Computed values

[r2SCAN+rVV10] GeSe (amorphous), reaction Ge-Ge + H2S → Ge-SH + H-Ge of one molecule with one Ge-Ge bond, at one 2.6 Å bond picked as typical, with the attacked Ge bonded to 3 Se and 1 Ge, and the leaving Ge to 2 Se and 1 Ge at angles of 94° and 103° to the bond, at the transition state (remark: a learned potential made the glass; the attacked bond doesn't fully break): imaginary wavenumber with the rest of the glass held still = 731 cm-1, distance from the attacked Ge to the leaving Ge = 2.57 Å, distance from the attacked Ge to the molecule's S = 2.53 Å, distance from the molecule's S to the transferred H = 1.88 Å, distance from the leaving Ge to the transferred H = 1.65 Å